formula	space group	method	E_f [eV per atom]	measured
normal spinel magnesium orthostannate	-	HSEsol	-2.38	-
CdCuGeO4	P2_1/c	HSE06 hybrid DFT	-1.27	-
Mo2PtO8	Pnnm	HSE06 hybrid DFT	-1.47	-
calcium orthovanadate	C2/m	r2SCAN meta-GGA	-3.08	Ca3V2O8 (R3c): formation enthalpy -3782.5 kJ/mol (298 K)
W4Cu2O13	Cc	r2SCAN meta-GGA	-1.97	-
beryllium silicon nitride	Pna2_1	r2SCAN meta-GGA	-1.37	-
WV3Te2	C2/m	DFT (PBEsol)	-0.11	-
Ti2PbO6	P-31m	HSEsol	-2.45	-
Mg10Li2N3F13	I4/mmm	r2SCAN+rVV10	-2.94	-
SnKP	P6_3mc	r2SCAN+rVV10	-0.47	-
CsC8Bi3	P21/m	r2SCAN+rVV10	-0.04	-
Y12RbGe10Te2	Cmmm	r2SCAN meta-GGA	-1.03	-
mitrofanovite Pt3Te4	-	r2SCAN+rVV10	-0.41	-
MoY2O6	P2/c	r2SCAN+U	-3.17	-
BeAl15Hf7VO40	P1	r2SCAN0	-3.38	-
Cu12GeV4Te16	I-43m	r2SCAN meta-GGA	-0.21	-
CaRhO3	P21/m	r2SCAN meta-GGA	-1.92	-
AlMg2Cs2SbTe3	Cm	HSE06+D3	-0.91	-
AuLa2KO4	P-3m1	r2SCAN meta-GGA	-2.62	-
Cu4Si4As4SeS3	R3m	HSE06 hybrid DFT	-0.35	-
Ga4Y5	Pnma	r2SCAN meta-GGA	-0.69	-
CsK2Bi2ScO6	P-3	r2SCAN meta-GGA	-1.93	-
GaRh2Ni5	P4/mmm	r2SCAN meta-GGA	-0.13	-
Pd33RhMn10I2	Amm2	r2SCAN meta-GGA	-0.31	-
Bi4Sn3Th8Sr4Sb5	P3m1	r2SCAN+rVV10	-1.00	-
W2Sc3Si4	P4_12_12	r2SCAN meta-GGA	-0.67	-
Sc13Ge16	Cmcm	r2SCAN meta-GGA	-0.79	-
MgSn2F10·2H2O	P-1	r2SCAN+rVV10	-2.42	-
Ti2MgN2	P4/nmm	r2SCAN meta-GGA	-1.46	-
CoCrAs	P-62m	r2SCAN meta-GGA	-0.22	-
Mo3GaZn2O8	P4_32_12	r2SCAN+U	-1.93	-
ZrMg22Li3Ge13	R3	r2SCAN meta-GGA	-0.36	-